Simulation summary

[r2SCAN meta-GGA] La2Ni2Sn [C2/c]: Ni quadrupolar coupling magnitude = 29.4 MHz, highest nuclear quadrupole resonance frequency of nickel = 15.2 MHz, electric field gradient V_zz at Sn = 5.34 ×10²¹ V/m², EFG asymmetry (Sn) = 0.34
[r2SCAN+rVV10] monoclinic SbNSe [P2₁/c]: N quadrupolar coupling magnitude = 5.61 MHz, highest nuclear quadrupole resonance frequency of nitrogen = 4.23 MHz, electric field gradient V_zz at Se = -32.5 ×10²¹ V/m², EFG asymmetry (Se) = 0.62